[PBEsol+SOC] cubic NbCaO3 in Pm-3m, #221, at 20 GPa: calculated E_gap = 0.00 eV
[GGA-PBE] rhombohedral NbLi2SbO6 in R-3, #148, on the lattice of Li2NbBiO6: calculated E_gap = 2.19 eV
[LAK] cubic PbHF in F-43m, #216: calculated E_gap = 0.79 eV
[GGA-PBEsol] monoclinic Si4Ge3C in Pm, #6: calculated E_gap = 0.00 eV
[LDA] trigonal ZrTeSe in P3m1, #156: calculated E_gap = 0.00 eV
[r²SCAN] tetragonal GST124 in I-4m2, #119, at 1 GPa: calculated E_gap = 0.00 eV
[r²SCAN] cubic lead(II) chloride in Fm-3m, #225, +3% uniaxial strain along [110], other dimensions held: calculated E_gap = 3.81 eV; vs experiment: unstrained PbCl2 (orthorhombic, Pnma): band gap 4.88 eV (298 K)
[RPBE] 4H-SiC in P63mc, at 6 GPa: calculated E_gap = 2.28 eV; vs experiment: SiC (4H, P63mc) at ambient pressure: band gap 3.26 eV (below 5 K)
[PBE0] double perovskite ReSr2LiO6 in Fm-3m, #225, +1% uniaxial strain along [111]: calculated E_gap = 3.81 eV
[HSE06@PBE] K2TaNbO6 in R3m: calculated E_gap = 3.76 eV; vs experiment: KTa0.5Nb0.5O3 (alloy): band gap 3.6 eV
[r2SCAN+D4] monoclinic Zn2Mg5O7 in C2/m, #12: calculated E_gap = 3.74 eV
[HSE06+D3(BJ)-ATM] tetragonal Al2BiLaO6 in I-42m, #121, at 1.5 GPa: calculated E_gap = 3.73 eV